{"formula": "MgZrRuIn", "sg": "P4mm", "case": "(110)-oriented surface, 4.6 Å film", "xc": "optB88-vdW", "electronic DOS in a window of about ±0.2 eV centered on the Fermi energy [states/eV per atom]": 0.687}
{"formula": "MnFeNi2", "sg": "I-4m2", "case": "(100)-oriented surface, 7.1 Å film", "xc": "LDA", "electronic DOS in a window of about ±0.2 eV centered on the Fermi energy [states/eV per atom]": 1.124, "spin polarization near the Fermi level [%]": -48.44, "largest on-site spin moment [μ_B]": 3.929}
{"formula": "CaBe2Ge2", "sg": "P4/nmm", "case": "(100)-oriented surface, 6.0 Å film", "xc": "LDA", "electronic DOS in a window of about ±0.2 eV centered on the Fermi energy [states/eV per atom]": 0.397}
{"formula": "1T-TaS2", "xc": "PBE+D3(BJ)", "electronic DOS in a window of about ±0.2 eV centered on the Fermi energy [states/eV per atom]": 0.468, "⟨v_F⟩ [10⁵ m/s]": 5.561}
{"formula": "Cu2MnSn", "sg": "Ama2", "case": "(100)-oriented surface, 6.4 Å film", "xc": "PBEsol", "remark": "not the ground state", "electronic DOS in a window of about ±0.2 eV centered on the Fermi energy [states/eV per atom]": 0.791, "spin polarization near the Fermi level [%]": -28.32, "largest on-site spin moment [μ_B]": 3.526}
{"formula": "ZrTa2C3", "sg": "P-3m1", "case": "(10-10)-oriented surface, 11.0 Å film", "xc": "WC", "electronic DOS in a window of about ±0.2 eV centered on the Fermi energy [states/eV per atom]": 0.278}
{"formula": "Nb3CN2", "sg": "Amm2", "case": "(010)-oriented surface, 9.1 Å film", "xc": "PBEsol", "electronic DOS in a window of about ±0.2 eV centered on the Fermi energy [states/eV per atom]": 0.653}
{"formula": "PdPb2", "sg": "I4/mcm", "case": "(101)-oriented surface, 9.1 Å film", "xc": "PBEsol", "electronic DOS in a window of about ±0.2 eV centered on the Fermi energy [states/eV per atom]": 0.590}
{"formula": "In2CN", "sg": "R-3m", "xc": "PBE", "electronic DOS in a window of about ±0.2 eV centered on the Fermi energy [states/eV per atom]": 0.444, "⟨v_F⟩ [10⁵ m/s]": 4.888}
{"formula": "Ge2SbAuTe5", "sg": "P3m1", "case": "(11-20)-oriented surface, 6.4 Å film", "xc": "PBEsol", "electronic DOS in a window of about ±0.2 eV centered on the Fermi energy [states/eV per atom]": 0.368}
{"formula": "EuGe2-type CaSi2", "case": "(11-20)-oriented surface, 5.8 Å film", "xc": "PBEsol", "electronic DOS in a window of about ±0.2 eV centered on the Fermi energy [states/eV per atom]": 0.506}
{"formula": "HfSe", "case": "(11-20) film, about 9 Å thick, with Te for the outermost Se", "xc": "LDA", "electronic DOS in a window of about ±0.2 eV centered on the Fermi energy [states/eV per atom]": 0.610}
{"formula": "NbSeTe", "sg": "P63mc", "case": "sheet, 2 layers", "xc": "PBE+D3(BJ)", "electronic DOS in a window of about ±0.2 eV centered on the Fermi energy [states/eV per atom]": 1.025}
{"formula": "Pd2Si", "sg": "P-62m", "case": "(10-10)-oriented surface, 11.2 Å film", "xc": "PBEsol", "electronic DOS in a window of about ±0.2 eV centered on the Fermi energy [states/eV per atom]": 0.257}
{"formula": "AgInBi", "sg": "Imm2", "case": "(100)-oriented surface, 6.4 Å film", "xc": "r2SCAN", "electronic DOS in a window of about ±0.2 eV centered on the Fermi energy [states/eV per atom]": 0.328}
{"formula": "ordered InTe0.5Se0.5", "sg": "P4/mmm", "case": "(110)-oriented surface, 15.3 Å film", "xc": "r2SCAN", "electronic DOS in a window of about ±0.2 eV centered on the Fermi energy [states/eV per atom]": 0.465}